- Zr₂TiGeO₈ [P2], bismuth atom occupying a germanium lattice site (BiGe), substituted fraction x = 1/4: SOGGA computed energy separation between the highest filled and lowest empty states 0.196 eV
- HfTiVSe₆, neutral missing selenium atom (Va_Se) (next to 2 Hf and 1 Ti) in a sheet, pure-element reservoirs, 27-atom supercell: SevenNet-l3i5 (machine-learned potential) defect formation energy 1.66 eV
- Nb₄InB₂P [P-6m2], (11-20) face, 6.5 Å thick film: DFT (r2SCAN) ⟨d_NN⟩ 2.322 Å, geometric slab thickness excluding atomic radii 5.346 Å, shortest interatomic distance 2.162 Å
- SrAu₃Ga₂ [P6/mmm]: PET-OMat-S (machine-learned potential) mean atomic volume 21.2 Å^3/atom
- Ti₅Fe₄Ga [P4/mmm]: SevenNet-0 (machine-learned potential) K_0 133 GPa
- Ti₄WRu₃ [P4/mmm]: r2SCAN+rVV10 density of states within about 0.4 eV of the Fermi energy 0.511 states/eV per atom
- MnFe₃Ni₈ [F222], neutral missing iron atom (VFe) (next to 2 Mn and 10 Ni), 36-atom simulation cell: DFT (PBEsol) average nearest-neighbor outward relaxation at the defect site -0.026 Å, largest displacement of a host atom 0.165 Å
- CaZnAsCl [R-3m]: rVV10 minimum optical phonon frequency ω_min at the Γ point (imaginary modes negative) 38.12 1/cm
- Mg₂Zn₃S₄Se [Cm], (010) face, 7.8 Å thick film: hybrid DFT (HSE06) computed bandgap energy 3.75 eV
- HfNi₃Ge₂ [P6₃/mmc], (10-10) face, 10.5 Å thick film: r2SCAN+rVV10 density of states within about 0.2 eV of the Fermi energy 0.565 states/eV per atom
- 6H-BaRuO₃, copper atom occupying a ruthenium lattice site (CuRu) (site 2 of 2), substituted fraction x = 1/6: DFT (PBEsol) density of states within about 0.4 eV of the Fermi energy 0.552 states/eV per atom, spin polarization around the Fermi energy 6.09 %, net magnetic moment of the simulation cell (spin only) 1.289 μB, maximum local spin moment 1.119 μB
- calciotantite (CaTa₄O₁₁), zirconium atom occupying a tantalum lattice site (ZrTa) (site 2 of 2), substituted fraction x = 1/8: MS-PBEl net magnetic moment of the simulation cell (spin only) 1 μB, maximum local spin moment 0.382 μB
- RbCl₂ [I4/mmm], neutral missing rubidium atom (VRb), 30-atom simulation cell: DFT (PBEsol) average nearest-neighbor outward relaxation at the defect site 0.210 Å, largest displacement of a host atom 0.256 Å
- InGa₆Sb₇ [R3m], neutral interstitial copper atom (Cuᵢ), pure-element reservoirs, 42-atom supercell: DFT (PBEsol) (remark: doubtful: it relaxed to a cell whose proportions differ from the given one's by over 8%) defect formation energy 1.25 eV
- Ni₄PdAlGa₂ [P4/mmm]: vdW-DF3-opt2 (remark: doubtful: it includes the strain energy of another functional's geometry) ΔH_mix relative to Ni₄PdAl₃ (P4/mmm) and Ni₄PdGa₃ (P4/mmm) -4.136 meV atom⁻¹
- VSe₂ [Cmce], two-dimensional crystal, layer number N = 1: r2SCAN+D3(BJ) cleavage energy E_cl 0.42 J m-2